Simulation summary

Task: estimate the r²SCAN+rVV10//rev-vdW-DF2 result for the reaction Ta(NH3)Cp(CO)* → Ta(NH3)(Cp)* + CO* on N-terminated ε-TaN(10-11) (remark: this method puts whole depositions too far uphill).
Answer: ΔE_rxn (species adsorbed separately) 0.74 eV

Task: estimate the optB88-vdW//rev-vdW-DF2 result for the reaction Rh(acac)(cod)* → Rh(cyclo[CH2CH2CHCHCH2CHCHCH])(acac)* + H* on Rh(111) precovered with 4.5 C2H5 per nm² (1.57 nm² cell, acac: acetylacetonate, cod: 1,5-cyclooctadiene) (remark: the same calculation in rev-vdW-DF2 missed its lab check on clean surfaces' barriers).
Answer: activation energy (Ea) relative to the adsorbed reactant state 0.97 eV

Q: What does rev-vdW-DF2//r²SCAN+rVV10 give for the etch step *W + *I → WI(g) (the W is an adatom, and takes I from the terrace) on W(110) with 0.9×10¹⁴ cm⁻² I adsorbed on the terrace (lateral cell area of 1.13 nm²) (remark: not checked against measurements; a higher saddle may lie on the way; the saddle may be that of another motion)?
A: The ΔE‡ is 0.67 eV and the reverse activation barrier relative to the adsorbed products is 0.15 eV.

Task: estimate the PBEsol on HSE06 geometries result for the Li–Ti complex (Li_Mg–Ti_Mg) in B1 magnesium oxide (charge 0, spin 1/2, about Cs symmetry, nucleus: Ti with 6 O at 1.97 to 2.13 Å, part of the defect and with the most spin) (remark: transition-metal guests' couplings missed their lab check; the orbital term is left out, and may be large).
Answer: dipolar hyperfine constant T for ⁴⁷Ti (A∥ = a_iso + 2T) 16.1 MHz

Task: estimate the r²SCAN result for an O atom (bonded to 3 In and 1 Zn; 3.06 Å from the defect) at interstitial H (charge +1; as a hydroxyl; nearest metals Ga at 2.5 Å, In at 2.7 Å, Ga at 2.9 Å, In at 3.1 Å and Zn at 3.1 Å) in amorphous InGaZnO4 (cooled at 3 K/ps) (remark: such values missed their lab check; a learned potential made the glass).
Answer: ¹⁷O quadrupolar coupling constant C_Q -2.29 MHz and electric-field-gradient (EFG) asymmetry η 0.35

Task: estimate the TASK result for a missing Si atom near the SiO₂/4H-SiC(11̄00) interface (interface 2, site 0.2 Å inside 4H-SiC, with 3 C and 1 O nearest neighbours bonded) (remark: one site in one model; a broken-symmetry spin state; the same calculation in HSE06 missed its lab check).
Answer: U_eff = E(q+1) + E(q−1) − 2E(q) at q = -2 1.00 eV

Task: estimate the r²SCAN molecular dynamics result for a recoiling B atom in BN [F-43m] (bonded to 4 N, 184-atom cell at 0 K, kicked along [0.34 0.92 -1], 49° from pointing at a bonded neighbour, on a line that passes 0.6 Å from the B atom 2.5 Å ahead, one trajectory after a recoil of 74 eV).
Answer: recoil atom displacement after 2.17 fs 0.78 Å, recoil atom displacement after 3.13 fs 1.10 Å, recoil atom displacement after 4.45 fs 1.53 Å, recoil atom displacement after 6.97 fs 2.23 Å, recoil atom displacement after 10 fs 2.94 Å and recoil atom displacement after 15.13 fs 3.91 Å

Task: estimate the RPBE on r²SCAN geometries result for Zn diffusion by exchange with a vacancy in hexagonal zirconium [P6₃/mmc, hexagonal] (replacing zirconium, with a zirconium-site vacancy as its partner) (remark: not checked against measurements).
Answer: Em in the (001) plane 0.77 eV, upper limit on the migration energy for diffusion in all three dimensions 0.84 eV, E_saddle,max (solute hops) − E_min (solute–vacancy pair) 0.77 eV and impurity–vacancy binding energy (positive if attractive) 0.03 eV

Task: estimate the LAK on r²SCAN geometries result for an O atom (bonded to 1 In and 2 Ga; 2.79 Å from the defect) at interstitial H (charge -1; as a hydroxyl; nearest metals Ga at 2.3 Å, Ga at 2.4 Å, Ga at 2.6 Å, Ga at 3.0 Å and In at 3.3 Å) in non-crystalline In-Ga oxide of metal composition In:Ga = 1:2 (remark: such values missed their lab check; a learned potential made the glass; metals trap two of the electrons, and in HSE06 such forms are almost never as stable as charge +1).
Answer: ¹⁷O quadrupolar coupling constant C_Q 4.12 MHz

Task: estimate the rev-vdW-DF2 on r²SCAN+rVV10 geometries result for one H2O molecule in a-MgSiO₃ (at the bottleneck of one simulation cell, centered 1.51 Å from the nearest atom of the unperturbed glass, shortest guest–host contact H···O 1.69 Å) (remark: not checked against measurements; a learned potential made the glass; for the intact gas, which may also react with the glass; the gas reacts beyond the saddle; one of the path's saddles is unconfirmed, so the barrier may be too low; a lower path may be missing; the top is approximate, as no saddle converged).
Answer: gas permeation barrier, taken as the maximum insertion energy along the easiest path through the glass with respect to the free gas 1.69 eV and diffusion energy barrier ΔE_diff (top of the easiest pathway through the glass, with the lowest-energy site as zero) 3.00 eV

Task: estimate the LAK on r²SCAN geometries result for an O atom (neighbours Ga at 1.84 Å (which has 4 O), Ga at 1.97 Å (3 O), In at 2.14 Å (6 O); 2.52 Å from the defect) at an O vacancy with one H 2.6 Å away (charge -1; as H on metal; the missing O was bonded to 1 In and 2 Ga; the metals nearest to the vacant site are Ga at 1.4 Å, In at 1.9 Å, Ga at 2.1 Å, Zn at 3.1 Å and Ga at 3.4 Å) in non-crystalline In–Ga–Zn oxide with [In]:[Ga]:[Zn] = 1:4:1 (remark: such values missed their lab check; a learned potential made the glass; metals trap two of the electrons, and in HSE06 such forms are almost never as stable as charge +1).
Answer: ¹⁷O quadrupolar coupling constant C_Q 5.29 MHz and electric-field-gradient (EFG) asymmetry η 0.30

Q: What does rev-vdW-DF2 give for an ordered monolayer of the carboxylic acid C7H6O2 (R-COOH → RCOO* + H*, R = phenyl, H* on a surface anion) on bare tetragonal SrTiO3(001), SrO-ended (4.95 molecules per nm², 3 per cell) (remark: not checked against measurements)?
A: The energy of reaction per attached molecule starting from the unfunctionalised substrate and the gas (negative if downhill) is -2.24 eV and the monolayer formation energy per unit area from the uncoated surface and the gas (negative if favourable) is -11.1 eV/nm².